compound, space group, system, method, remark, result, experiment
monoclinic hafnium(IV) oxide, -, "H replacing O (H_O) (3-fold site), sublattice concentration 1/16", DFT (PBE), -, lattice constant a 5.138 Å; lattice constant b 5.191 Å; lattice constant c 5.325 Å; mean distance from the doped site to its 3 nearest neighbours 2.121 Å; change in volume per atom -0.509 %, -
hcp Zn, P63/mmc, -, PET-OMAD-S (machine-learned potential), -, elastic constant C44 23.05 GPa; Poisson's ratio (Hill average) 0.346; longitudinal speed of sound in a polycrystal 3.906 km/s; transverse speed of sound in a polycrystal 1.896 km/s; elastic Debye temperature 262.2 K, "C44 = 38 GPa (298 K, shear modulus on the basal plane), Poisson's ratio = 0.25 (hcp), longitudinal speed of sound = 4.2 km/s (isotropic), transverse speed of sound = 2.44 km/s (298 K), Debye temperature = 327 K (hcp, approximate)"
δ-titanium(II) hydride, -, "Sn replacing Ti (Sn_Ti), sublattice concentration 1/16", revTPSS, -, density of states within about 0.4 eV of the Fermi level 0.485 states/eV per atom, -
BeZn2S2Se (010) surface, "Imm2, No. 44", 5.6-Å-thick slab, DFT (PBE), -, ionization potential 5.7 eV, -
Zn2SSe, P-4m2, "In substituting for Zn (next to 4 S), 1 in 16", PET-OMAD-S (machine-learned potential), -, substitution energy 1.1 eV, -
ordered W0.5Mo0.5 (010) surface, "Cmmm, No. 65", 4.4-Å-thick slab, DFT (PBEsol), -, density of states within about 0.2 eV of the Fermi level 1.058 states/eV per atom, -
In2AlSb2As, "P3m1, No. 156", "neutral Sb vacancy (V_Sb) (next to 4 In), 24-atom host supercell", PBEsol+D3(BJ), "doubtful: the moment doesn't fit the electron count, so bands are partly filled on this k-mesh", computed gap between filled and empty levels 0.000 eV, -
ditantalum pentoxide (001) surface, "C2/m, No. 12", 13.8-Å-thick slab, DFT (PBE), doubtful: it includes the strain energy of another functional's geometry, surface energy 0.7 J/m2, -